First-principles data

r²SCAN+rVV10 gives the etch step (*Ge)GeH2(OH) → *GeH + GeH(OH)(g) (GeH(OH) leaving) on H-terminated Ge(111) (one H per surface Ge atom) (1.25 nm² slab model) a Ge-H distance at the transition state (a bond that the reaction forms) of 2.48 Å, a scissile Ge–H bond length in the transition structure of 1.54 Å, a scissile Ge–Ge bond length in the transition-state geometry of 2.71 Å and a lower bound on the wavenumber of the unstable (imaginary) mode at the TS of 610 cm^-1.